DFT results

ZrAu2Al (Fm-3m, cubic) by LDA → average DOS within approximately ±0.2 eV of the Fermi level 0.350 states/eV per atom
HfCuIn (P-62m, hexagonal), +1.5% biaxial strain in the (0001) plane, other dimensions held by WC → average DOS within approximately ±0.2 eV of the Fermi level 0.371 states/eV per atom